According to PBEsol, AsNO (No. 81) (remark: without LO-TO splitting) has a highest optical phonon frequency at Γ of 917 1/cm.
At the LDA level, Cd2SeTe (No. 122) (remark: without LO-TO splitting) shows a highest optical phonon frequency at Γ of 198 1/cm.
At the PBEsol level, yttrium dialuminide (YAl2) (No. 191) (ε_biax = +2% in the (0001) plane) (remark: without LO-TO splitting) shows a highest optical phonon frequency at Γ of 335 1/cm.
According to HSE06, Ag2CuSbS4 (No. 121) (remark: without LO-TO splitting) has a highest optical phonon frequency at Γ of 353 1/cm.
According to PBEsol, sodium ozonide (NaO3) (No. 4) (+0.5% uniaxial strain parallel to [001]) (remark: without LO-TO splitting) has a highest optical phonon frequency at Γ of 1066 1/cm.
At the HISS level, scandium monogermanide (ScGe) (No. 63) ([001], [100] shear strain component = +1.5%) (remark: without LO-TO splitting) shows a highest optical phonon frequency at Γ of 282 1/cm.
According to PBEsol, Ir2Ni (P-3m1) (-1% uniaxial strain along [11-20]) (remark: without LO-TO splitting) has a highest optical phonon frequency at Γ of 268 1/cm.
At the MACE-MPA-0 (machine-learned potential) level, Ir2InPb (No. 123) (remark: without LO-TO splitting) shows a highest optical phonon frequency at Γ of 160 1/cm.